DFT results

* hafnon (HfSiO$_4$), interstitial hydrogen paired with substitutional lanthanum on the hafnium site, charge -1, spin 1/2, about C1 symmetry, nucleus: H with 2 Si at 1.87 to 2.05 Å, 4 O at 1.91 to 2.14 Å and 1 La at 2.62 Å, part of the defect and with the most spin: DD-PBE0 on HSE06 geometries (remark: this charge is never the stable one) isotropic ¹H hyperfine coupling a 1236 MHz, axial ¹H hyperfine coupling b (A∥ = a + 2b) 4.21 MHz, net spin on the atom (in its Voronoi cell) 0.605 electrons
* diamond-cubic Ge (space group Fd$\bar{3}$m), interstitial hydrogen paired with a germanium vacancy, at the measured lattice, charge -2, spin 1/2, about Cs symmetry, nucleus: H with 1 Ge at 1.55 Å, part of the defect, 2.64 Å from the atom with the most spin: DD-PBE0 on HSE06 geometries (remark: probably depends on the cell's size; sensitive to the k-mesh) isotropic ¹H hyperfine coupling a -1.03 MHz, axial ¹H hyperfine coupling b (A∥ = a + 2b) -1.24 MHz, net spin on the atom (in its Voronoi cell) 0.021 electrons
* rutile SnO$_2$, interstitial hydrogen paired with substitutional zinc on the tin site, charge 0, spin 1/2, about C1 symmetry, nucleus: H with 1 O at 0.98 Å, part of the defect, 2.97 Å from the atom with the most spin: r2SCAN on HSE06 geometries isotropic ¹H hyperfine coupling a -0.07 MHz, axial ¹H hyperfine coupling b (A∥ = a + 2b) 2.25 MHz, net spin on the atom (in its Voronoi cell) -0.001 electrons
* wurtzite GaN (space group P63mc), Sn on Ga's site next to interstitial H, charge +1, spin 1/2, about Cs symmetry, nucleus: H with 1 N at 1.03 Å, part of the defect, 3.57 Å from the atom with the most spin: r2SCAN on HSE06 geometries (remark: this charge is never the stable one) isotropic ¹H hyperfine coupling a 144 MHz, axial ¹H hyperfine coupling b (A∥ = a + 2b) 3.20 MHz, net spin on the atom (in its Voronoi cell) 0.056 electrons
* rock salt MgO, interstitial hydrogen paired with substitutional nitrogen on the oxygen site, charge +1, spin 1/2, about Cs symmetry, nucleus: H with 1 N at 1.02 Å and 3 Mg at 1.89 to 1.94 Å, part of the defect, 1.02 Å from the atom with the most spin: DD-PBE0 on HSE06 geometries isotropic ¹H hyperfine coupling a -48.6 MHz, axial ¹H hyperfine coupling b (A∥ = a + 2b) 25.4 MHz, net spin on the atom (in its Voronoi cell) 0.048 electrons
* α-Al$_2$O$_3$ (space group R$\bar{3}$c), interstitial hydrogen paired with substitutional gallium on the aluminum site, charge 0, spin 1/2, about C3 symmetry, nucleus: H with 1 Ga at 1.86 Å, 1 Al at 1.96 Å and 6 O at 2.02 to 2.07 Å, part of the defect and with the most spin: DFT-HSE06 (remark: this charge is never the stable one) isotropic ¹H hyperfine coupling a 1382 MHz, axial ¹H hyperfine coupling b (A∥ = a + 2b) 8.03 MHz, net spin on the atom (in its Voronoi cell) 0.639 electrons, net s spin on the atom (in its PAW sphere) 0.358 electrons, net p spin on the atom (in its PAW sphere) 0.001 electrons
* ordered Hf$_{0.5}$Zr$_{0.5}$O$_2$ (space group Pc), interstitial hydrogen paired with substitutional tantalum on the hafnium site, polar orthorhombic phase, Hf and Zr in alternate (001) planes, charge -1, spin 1/2, about C1 symmetry, nucleus: H with 1 Ta at 1.82 Å, 1 Zr at 2.02 Å and 1 Hf at 2.44 Å, part of the defect, 1.82 Å from the atom with the most spin: DD-PBE0 on HSE06 geometries isotropic ¹H hyperfine coupling a -23.8 MHz, axial ¹H hyperfine coupling b (A∥ = a + 2b) 7.60 MHz, net spin on the atom (in its Voronoi cell) 0.048 electrons
* monoclinic ZrO$_2$, interstitial hydrogen paired with substitutional calcium on the zirconium site, charge 0, spin 1/2, about C1 symmetry, nucleus: H with 1 O at 0.98 Å, 1 Ca at 2.21 Å and 1 Zr at 2.45 Å, part of the defect, 3.01 Å from the atom with the most spin: PBEsol on HSE06 geometries (remark: this charge is never the stable one) isotropic ¹H hyperfine coupling a -0.71 MHz, axial ¹H hyperfine coupling b (A∥ = a + 2b) 1.65 MHz, net spin on the atom (in its Voronoi cell) 0.001 electrons